Within CHGNet 0.3.0 (machine-learned potential), Ta$_{2}$TiC$_{3}$ (C2/m, No. 12) (-3% axial strain in the [100] direction) is found to have a volume of 10.9 A^3/atom.